Simulation summary

Formula & Symmetry & Case & Theory & Remark & Result \\
\hline
gaseous MgClI⁻ & - & doublet, anion of: chloroiodomagnesium & ωB97X-D3(BJ) & - & harmonic vibrational wavenumber (mode 1 of 3, in increasing order) 82 cm^-1; harmonic vibrational wavenumber (mode 2 of 3, in increasing order) 251 cm^-1; harmonic vibrational wavenumber (mode 3 of 3, in increasing order) 389 cm^-1 \\
pristine m-HfO$_2$($\bar{1}$11) surface & - & band of the antisymmetric C-H stretch of CH3 bonded to N (the lower in wavenumber of 2 such; one mode per cell) at the reacting site after the step SiMe3(NMe2) → SiMe3* + NMe2*, cell area 1.3 nm² & GGA-PBEsol & such values missed their lab check in r2SCAN+rVV10; the product may have lower forms & vibrational frequency in the harmonic approximation 2933 cm^-1 \\
4H-SiC & P63mc & B on C's site next to interstitial C, 4H polytype, charge -1, Cs symmetry, local vibrational mode: the 2nd highest of 3 found about its light atoms & HSE06 at r²SCAN's lattice & - & vibrational frequency in the harmonic approximation 1072 cm^-1 \\
β-Si$_3$N$_4$(0001) surface terminated with 6.0 NH$_2$ and 6.0 NH per nm² & - & gain peak (mostly the N-H stretch of hydrogen-bonded NH bonded to Hf and Si) in the infrared difference spectrum (after less before, reacting groups only, field normal to the surface, 20 cm-1 line width) of the step N-H* + Hf(MeCp)2Me(OMe) → N-Hf(MeCp)2(OMe)* + CH4, cell area 1.5 nm² & r²SCAN+rVV10 & such values missed their lab check in r2SCAN+rVV10; the product may have lower forms & vibrational frequency in the harmonic approximation 3312 cm^-1 \\
hydroxylated α-Al2O3(0001), with 15.3 bridging OH per nm² & - & band of the bend of OH bonded to two Al and Hf (the lower in wavenumber of 2 such; 2 modes per cell) at the reacting site before the step O-H* + O-HfCl3* → (O)2HfCl2* + HCl (earlier: HfCl4 binds at O-H and loses Cl as HCl), 1.4 nm² cell & GGA-PBEsol & such values missed their lab check in r2SCAN+rVV10 & intensity-weighted mean harmonic frequency 832 cm^-1 \\
adsorbate-free Si(100) with tilted dimers in a p(2×2) arrangement & - & band of the antisymmetric C-H stretch of CH2 bonded to C and N (the lower in wavenumber of 2 such; one mode per cell) at the reacting site after the step Hf(NEtMe)4 → Hf(NEtMe)3* + NEtMe*, cell area 1.2 nm² & GGA-PBEsol & the product may have lower forms & vibrational frequency in the harmonic approximation 2867 cm^-1 \\
α-cristobalite SiO2(101) with 4.9 single silanols per nm² & - & band of the bend of OH bonded to Si (one mode per cell) at the reacting site after the step O-HfCl3* + H2S → O-HfCl2(SH)* + HCl (earlier: HfCl4 binds at O-H and loses Cl as HCl), 1.6 nm² cell & GGA-PBEsol & such values missed their lab check in r2SCAN+rVV10; the product may have lower forms & vibrational frequency in the harmonic approximation 1016 cm^-1 \\
2H-MoS2 & P63/mmc & Nb on Mo's site next to interstitial H, 2H polytype, at the measured lattice, charge 0, Cs symmetry, local vibrational mode: the 2nd highest of 3, a bend or wag of H across its bond to S & HSE & the structure may be metastable in r2SCAN & vibrational frequency in the harmonic approximation 569 cm^-1 \\
bare Mo(110) & - & band of the symmetric C-H stretch of CH3 bonded to C (one mode per cell) at the reacting site after the step EtSH → SEt* + H* (EtSH dissociates at a bond to H), 1.1 nm² cell & r²SCAN+rVV10 & such values missed their lab check in r2SCAN+rVV10; the product may have lower forms & vibrational frequency in the harmonic approximation 3013 cm^-1; ν$_{anh}$ (Morse estimate) 2884 cm^-1; harmonic frequency ω of the deuterated analog (D for H) 2164 cm^-1 \\
zinc-blende SiGe & F-43m & vacancy of Si next to interstitial H, an ordered alloy, charge -1, C3v symmetry, local vibrational mode: the highest of 2, mainly a stretch of Ge-H & r²SCAN & the ground state's spin is unsure; another spin is lower in r2SCAN & vibrational frequency in the harmonic approximation 2041 cm^-1; harmonic vibrational frequency (64-site supercell, single k-point) 1988 cm^-1; harmonic vibrational frequency of the deuterated defect (H → D) 1453 cm^-1 \\
anatase TiO2 & I41/amd & interstitial H, charge +1, Cs symmetry, local vibrational mode: the highest of 2, mainly a stretch of O-H & HSE06 at r²SCAN's lattice & - & vibrational frequency in the harmonic approximation 3638 cm^-1 \\
β-Ga$_2$O$_3$ & C2/m, no. 12 & complex of a substitutional Li impurity at the Ga site and an interstitial H atom, charge +1, at a 4-fold site of Ga, Cs symmetry, local vibrational mode: the highest of 2 found about its light atoms, mainly a stretch of O-H & r²SCAN & further local modes may be missing & vibrational frequency in the harmonic approximation 3656 cm^-1; harmonic vibrational frequency of the deuterated defect (H → D) 2660 cm^-1; ¹⁸O-labelled mode wavenumber in the harmonic approximation (label replacing one ¹⁶O at 0.97 Å from the H of the defect) 3645 cm^-1 \\